Computed values

A nanosheet of ZrPtSe<sub>4</sub> (C2/m) (2 ML) was studied in r²SCAN+rVV10+SOC, where its electron affinity equals 4.75 eV.

a scheelite-type SrCrO<sub>4</sub>(001) slab (film 9.2 angstroms in thickness) was studied in DFT (PBEsol), where its electron affinity equals 4.66 eV.

a CdO(0001) slab (P6<sub>3</sub>/m) (film 3.7 angstroms in thickness) was studied in r2SCAN meta-GGA, where its electron affinity equals 4.31 eV.

Within HSE12, a Fr<sub>2</sub>NbSeBr<sub>5</sub>(100) slab (I4mm) (film 11.3 angstroms in thickness) is found to have an electron affinity of 4.20 eV.

Within DFT (PBEsol), a Sr<sub>2</sub>CuCrO<sub>3</sub>S(100) slab (P4/nmm) (film 5.8 angstroms in thickness) is found to have an electron affinity of 2.61 eV.

Within TM, substitutional Te on the S site (next to 1 Sn and 2 Ti) in a sheet of Hf<sub>2</sub>Ti<sub>2</sub>SnS<sub>10</sub> (sublattice concentration 1/30) is found to have an electron affinity of 5.54 eV.

a CdZn<sub>4</sub>Se<sub>2</sub>Te<sub>3</sub>(010) slab (Cm) (film 6.3 angstroms in thickness) was studied in HSE06 hybrid DFT, where its electron affinity equals 3.37 eV.

Within r2SCAN meta-GGA, a CsTeSe<sub>3</sub>(001) slab (P2<sub>1</sub>/c) (film 13.1 angstroms in thickness) is found to have an electron affinity of 3.12 eV.

The (100) surface of GdTiO3 (Pnma) (8.4 Å film) was studied in r2SCAN meta-GGA (remark: doubtful), where its electron affinity equals 3.19 eV.

a CsBeBr<sub>3</sub>(010) slab (Cmc2<sub>1</sub>) (film 7.1 angstroms in thickness) was studied in DFT (PBEsol), where its electron affinity equals 1.58 eV.

Within r2SCAN meta-GGA, a PbSbO<sub>2</sub>I(100) slab (Cmcm) (film 8.6 angstroms in thickness) is found to have an electron affinity of 4.41 eV.

Within TASK, a Rb<sub>2</sub>PbO<sub>3</sub>(110) slab (Pnma) (film 7.9 angstroms in thickness) is found to have an electron affinity of 1.26 eV.